According to r²SCAN, Re2BeSi3 (space group P3112) has a volumetric mass density of 10.53 g cm⁻³ and a cohesive energy of 5.88 eV per atom.

According to r²SCAN, Sc3Zr6In (space group P21/m) has an atomic volume of 23 Å^3/atom.

At the r²SCAN level, Na3NiO3 (space group Cc) shows a maximum local magnetic moment of 1.75 μB, a net magnetization of 0.00 T and a FM stabilisation energy against the most favourable competing order of -32 meV per magnetic atom.

At the r²SCANh level, Y3CuGeS7 (space group P63) shows an atomic volume of 20 Å^3/atom.

At the PBE level, SrLa2Ti2O7 (space group I4/mmm) shows an enthalpy of formation of -3.1 eV per atom.

According to DD-r²SCANH with spin-orbit coupling, Tl2Ag2SiS4 (space group Fddd) has a minimum direct energy gap less the fundamental gap with the dielectric-dependent hybrid DD-r²SCANH of 0.00 eV.

At the r²SCAN+rVV10 level, Cs3VSe4 (space group Pnma) shows a net spin moment of 0.0 Bohr magnetons per atom.

At the the RPA on formation and cohesion (on PBEsol's orbitals) level, SrCuSb (space group P63/mmc) shows an energy of formation from the elements within the RPA of -0.83 eV per atom and an E_coh (RPA) of 3.30 eV per atom.